First-principles data

Crystal, Space group, Method, Result
ZnIn9Bi2, "P4/mmm, #123", r2SCAN, EFG tensor eigenvalue V_zz for Zn 1.04 ×10²¹ V/m²; zinc electric field gradient (EFG) asymmetry parameter 0.00; Zn quadrupolar coupling magnitude 3.07 MHz; highest-frequency Zn NQR line 0.920 MHz; EFG tensor eigenvalue V_zz for Bi 10.8 ×10²¹ V/m²; bismuth electric field gradient (EFG) asymmetry parameter 0.00
BaSrAl2Ge2, "P-3m1, #164", r2SCAN, EFG tensor eigenvalue V_zz for Ge 0.27 ×10²¹ V/m²; germanium electric field gradient (EFG) asymmetry parameter 0.00; Ge quadrupolar coupling magnitude 1.27 MHz; highest-frequency Ge NQR line 0.211 MHz
Ba2AgAu2, "P4/mbm, #127", r2SCAN, EFG tensor eigenvalue V_zz for Ba -5.82 ×10²¹ V/m²; barium electric field gradient (EFG) asymmetry parameter 0.73; Ba quadrupolar coupling magnitude 33.2 MHz; highest-frequency Ba NQR line 18.0 MHz; EFG tensor eigenvalue V_zz for Ag 5.15 ×10²¹ V/m²; silver electric field gradient (EFG) asymmetry parameter 0.00
Ca2Ag3Al5, P-4m2, r2SCAN, EFG tensor eigenvalue V_zz for Ca 1.72 ×10²¹ V/m²; calcium electric field gradient (EFG) asymmetry parameter 0.24; Ca quadrupolar coupling magnitude 1.70 MHz; highest-frequency Ca NQR line 0.361 MHz
LaI2Cl, Cmcm, r2SCAN+rVV10, EFG tensor eigenvalue V_zz for La -7.32 ×10²¹ V/m²; lanthanum electric field gradient (EFG) asymmetry parameter 0.22; La quadrupolar coupling magnitude 36.5 MHz; highest-frequency La NQR line 7.78 MHz; EFG tensor eigenvalue V_zz for I 7.60 ×10²¹ V/m²; iodine electric field gradient (EFG) asymmetry parameter 0.94
Sc4GaS3, "I4/mmm, #139", r2SCAN, EFG tensor eigenvalue V_zz for Ga -1.19 ×10²¹ V/m²; gallium electric field gradient (EFG) asymmetry parameter 0.00; Ga quadrupolar coupling magnitude 4.94 MHz; highest-frequency Ga NQR line 2.47 MHz
selenium dioxide, "P4_12_12, #92", r2SCAN, EFG tensor eigenvalue V_zz for Se -37.4 ×10²¹ V/m²; selenium electric field gradient (EFG) asymmetry parameter 0.69; EFG tensor eigenvalue V_zz for O 14.6 ×10²¹ V/m²; oxygen electric field gradient (EFG) asymmetry parameter 0.18; O quadrupolar coupling magnitude 9.03 MHz; highest-frequency O NQR line 2.69 MHz
C12H10CrO6, "P2_1, #4", r2SCAN+rVV10, EFG tensor eigenvalue V_zz for Cr 2.83 ×10²¹ V/m²; chromium electric field gradient (EFG) asymmetry parameter 0.44; Cr quadrupolar coupling magnitude 10.3 MHz; highest-frequency Cr NQR line 5.29 MHz